Computed values

CrTiNb$_2$S$_4$ in #13; r2SCAN+rVV10; largest site-resolved magnetic moment: 3.39 Bohr magnetons; saturation magnetization: 0.00 T; magnitude of the spin polarisation of the Fermi-level density of states: 0.00 %; ferromagnetic stabilization energy relative to the lowest competing magnetic order: -150 meV per magnetic atom
CoPdSb$_2$ in #164; r2SCAN+rVV10; formation energy: -0.2 eV per atom
Sc(BH4)3 in Fm-3c; r2SCANh; decomposition energy per H$_2$ released: 0.22 eV per molecule; weight fraction released as H$_2$ in the first step: 7.60 %
Ga$_2$ZrO$_3$ in #14; DFT-r2SCAN; formation energy: -2.4 eV per atom
Ti$_3$Nb$_2$Sb in #164; DFT-r2SCAN; D$_{calc}$: 6.85 g/cm³; E$_{coh}$: 5.01 eV per atom; Fermi-level density of states: 0.499 per eV per atom
MnGeN$_2$ (manganese germanium nitride) in #26; DFT-r2SCAN; volume per atom: 12 A^3/atom
CaZn$_3$Fe$_8$O$_{16}$ in #5; r2SCAN+U; modulus of rigidity (G): 74 GPa; Young's modulus: 195 GPa
FeHfNS$_2$ in #139; r2SCAN+rVV10; formation energy: -0.9 eV per atom
BiNbSe$_4$ in #194; r2SCAN+rVV10 (remark: the magnetic order is undecided); net spin moment: 0.0 Bohr magnetons per atom
Y$_2$NiSnSe$_6$ in #14; r2SCAN+rVV10; formation energy: -1.3 eV per atom
ScGaO in #166; DFT-r2SCAN; D$_{calc}$: 4.61 g/cm³; energy relative to competing phases: 194 meV/atom; E$_{coh}$: 5.41 eV per atom; Fermi-level density of states: 0.09 per eV per atom
ordered CrAs$_{0.5}$P$_{0.5}$ in #11, spin polarization neglected; DFT-r2SCAN; D$_{calc}$: 6.72 g/cm³; Fermi-level density of states: 0.761 per eV per atom
GaSn2O3(BO3) in P21/c; r2SCAN+rVV10; volume per atom: 12 A^3/atom
VSiO3 in C2/c; r2SCAN+U; modulus of rigidity (G): 79 GPa; Young's modulus: 202 GPa
Co2RhBi3 in P63/mcm; r2SCAN+rVV10; D$_{calc}$: 11.66 g/cm³; energy relative to competing phases: 246 meV/atom; E$_{coh}$: 3.78 eV per atom; Fermi-level density of states: 0.49 per eV per atom
Ni3PdP2 in P-62m; DFT-r2SCAN; D$_{calc}$: 8.17 g/cm³; energy relative to competing phases: 36 meV/atom; E$_{coh}$: 4.62 eV per atom; Fermi-level density of states: 0.62 per eV per atom
MoMn$_3$As$_3$ in #12; r2SCAN+rVV10; largest site-resolved magnetic moment: 3.96 Bohr magnetons; saturation magnetization: 0.00 T; magnitude of the spin polarisation of the Fermi-level density of states: 0.00 %; ferromagnetic stabilization energy relative to the lowest competing magnetic order: -145 meV per magnetic atom
Pa5Se4S in R-3m, no spin; DFT-r2SCAN; volume per atom: 23 A^3/atom
Be$_6$C$_2$O$_3$ in #167; DFT-HSE06; calculated E$_{gap}$: 3.3 eV
MnAl$_2$O$_4$ (manganese(II) aluminate) in #62; r2SCAN+U; volume per atom: 11 A^3/atom
ZnGa$_2$SiS$_6$ in #43; r2SCAN+rVV10; net spin moment: 0.0 Bohr magnetons per atom
Sc$_4$FePd$_3$Sb$_4$ in #215, (210) face; r2SCAN+rVV10; γ$_{surf}$: 1.6 J m⁻²
Cr(BF4)F2 in C2/m; r2SCAN+U; volume per atom: 12 A^3/atom
Zr$_5$C$_4$Sb in #194; DFT-r2SCAN; formation energy: -1.0 eV per atom
V4Si in R-3; DFT-r2SCAN; volume per atom: 13 A^3/atom
NaAlHfSe4 in C2/m; DFT-HSE06; calculated E$_{gap}$: 1.6 eV
Fe$_2$TiO$_5$ (iron(III) titanate) in #5, transition: Néel; HSE06 fit to orders; Néel temperature in the mean-field approximation from a fit to HSE06 energies of magnetic configurations: 680 K; Curie–Weiss temperature Θ$_{CW}$ from a spin-model fit to HSE06 energies of magnetic orders: -726 K; width of the magnon spectrum from mapping HSE06 energies of magnetic orders onto a spin model: 78 meV; spin-wave velocity (HSE06, total-energy mapping): 19.8 km s⁻¹
CF-type calcium monoaluminate, (101) face; DFT-r2SCAN; γ$_{surf}$: 1.7 J m⁻²
Mn$_2$AlO$_2$F$_3$ in #7; r2SCAN+U; volume per atom: 12 A^3/atom
(H$_3$O)Fe$_2$O(AsF$_6$)$_4$F in #6; r2SCAN+U+rVV10; volume per atom: 13 A^3/atom
TaSn in #25; DFT-r2SCAN; D$_{calc}$: 11.54 g/cm³; energy relative to competing phases: 108 meV/atom; E$_{coh}$: 5.56 eV per atom; Fermi-level density of states: 0.80 per eV per atom
InRu$_2$O$_6$ in #136; DFT-r2SCAN; net spin moment: 0.0 Bohr magnetons per atom